DFT results

| Compound | Symmetry | Case | Method | Remark | Result |
|---|---|---|---|---|---|
| ferroelectric orthorhombic hafnium oxide | - | La-Ta pair ($\mathrm{La_{Hf}}$–$\mathrm{Ta_{Hf}}$), charge -3, spin 1/2, about C1 symmetry, nucleus: O with 4 Hf at 2.13 to 2.26 Å, 3.67 Å from the atom with the most spin | DD-PBE0 on HSE06 geometries | the electron may be partly the host's own | isotropic ¹⁷O hyperfine coupling a -4.74 MHz; axial ¹⁷O hyperfine coupling b (A∥ = a + 2b) -1.39 MHz; quadrupole coupling eQVzz/h of ¹⁷O -1.66 MHz; net spin on the atom (in its Voronoi cell) 0.020 electrons |
| alpha-alumina | - | substitutional Os impurity at the Al site, charge +1, spin 1, about C1 symmetry, nucleus: O with 3 Al at 1.88 to 2.07 Å and 1 Os at 2.00 Å, 2.0 Å from the atom with the most spin | PBEsol on HSE06 geometries | not fully relaxed | isotropic ¹⁷O hyperfine coupling a -2.42 MHz; axial ¹⁷O hyperfine coupling b (A∥ = a + 2b) -4.56 MHz; quadrupole coupling eQVzz/h of ¹⁷O -3.03 MHz; net spin on the atom (in its Voronoi cell) 0.061 electrons |
| monoclinic zirconia | P2$_{1}$/c | Cl-Ta pair ($\mathrm{Cl_{O}}$–$\mathrm{Ta_{Zr}}$), charge 0, spin 1, on the O site with 3 Zr at a mean 2.09 Å, about C1 symmetry, nucleus: O with 3 Zr at 2.15 to 2.21 Å and 1 Ta at 2.16 Å, 2.16 Å from the atom with the most spin | DD-PBE0 on HSE06 geometries | - | isotropic ¹⁷O hyperfine coupling a -0.36 MHz; axial ¹⁷O hyperfine coupling b (A∥ = a + 2b) 2.47 MHz; net spin on the atom (in its Voronoi cell) 0.083 electrons |